DFT results

| Compound | Symmetry | Method | Result | experimental value |
|---|---|---|---|---|
| Ba2IrAuGe2 | P21 | GGA-PBE | density 8.19 g/cm3; signed distance to the hull of all other phases (positive above) -12 meV atom⁻¹; cohesive energy 4.26 eV per atom; electronic density of states at the Fermi level N(E_F) 0.25 per eV per atom | - |
| BaCd2P2 | P-3m1 | r2SCAN meta-GGA | density 5.47 g/cm3; signed distance to the hull of all other phases (positive above) -85 meV atom⁻¹; cohesive energy 2.95 eV per atom | - |
| Y2NiN2 | I4/mmm | r2SCAN meta-GGA | density 6.16 g/cm3; signed distance to the hull of all other phases (positive above) 92 meV atom⁻¹; cohesive energy 5.97 eV per atom; electronic density of states at the Fermi level N(E_F) 0.13 per eV per atom | - |
| Ra2BiO3I | R-3 | r²SCAN+rVV10 | density 6.87 g/cm3; signed distance to the hull of all other phases (positive above) 30 meV atom⁻¹; cohesive energy 4.43 eV per atom | - |
| EuReB4 | Cmmm | r2SCAN meta-GGA | density 9.88 g/cm3; signed distance to the hull of all other phases (positive above) -11 meV atom⁻¹; cohesive energy 6.22 eV per atom; electronic density of states at the Fermi level N(E_F) 0.38 per eV per atom | - |
| TaMoC | P21/c | r2SCAN meta-GGA | density 12.24 g/cm3; cohesive energy 7.47 eV per atom; electronic density of states at the Fermi level N(E_F) 0.47 per eV per atom | - |
| Sr2Pb2CoO7 | P-421m | r2SCAN meta-GGA | density 6.10 g/cm3; cohesive energy 4.49 eV per atom; electronic density of states at the Fermi level N(E_F) 0.097 per eV per atom | - |
| ZnBe2N2 | P63mc | r2SCAN meta-GGA | density 4.53 g/cm3; signed distance to the hull of all other phases (positive above) 49 meV atom⁻¹; cohesive energy 4.50 eV per atom | - |
| Li3VO4·8H2O | P1 | r²SCAN+rVV10 | density 1.70 g/cm3; signed distance to the hull of all other phases (positive above) -2 meV atom⁻¹; cohesive energy 3.99 eV per atom | - |
| beta-tin Ge | I41/amd | r²SCANh | density 6.53 g/cm3 | Ge (fcc, Fd-3m): density = 5.32 g/cm³ (293 K) |
| LaLuO3 | P3m1 | r2SCAN meta-GGA | density 8.23 g/cm3; signed distance to the hull of all other phases (positive above) 102 meV atom⁻¹; cohesive energy 7.04 eV per atom | - |
| Li2ZnO2 | P3221 | r2SCAN meta-GGA | density 3.99 g/cm3; signed distance to the hull of all other phases (positive above) 65 meV atom⁻¹; cohesive energy 3.86 eV per atom | - |
| Nb6Co4Al3 | C2/m | r2SCAN meta-GGA | density 7.57 g/cm3; signed distance to the hull of all other phases (positive above) 70 meV atom⁻¹; cohesive energy 5.54 eV per atom; electronic density of states at the Fermi level N(E_F) 0.70 per eV per atom | - |
| Cu2ZnCl4 | I-4 | r²SCAN+rVV10 | density 3.83 g/cm3; signed distance to the hull of all other phases (positive above) 28 meV atom⁻¹; cohesive energy 3.12 eV per atom | - |
| Y3Co2Se2 | R-3m | DFT-LDA | density 6.50 g/cm3; electronic density of states at the Fermi level N(E_F) 0.64 per eV per atom | - |
| Gd2MgGe2H | P4/mbm | r2SCAN meta-GGA | density 7.17 g/cm3; cohesive energy 4.08 eV per atom; electronic density of states at the Fermi level N(E_F) 0.15 per eV per atom | - |